tetragonal BaY4In5 (#123) was studied in r2SCAN, where its real part of the dielectric constant at a wavelength of 633 nm equals -3.9 and its imaginary permittivity ε″ at 633 nm equals 24.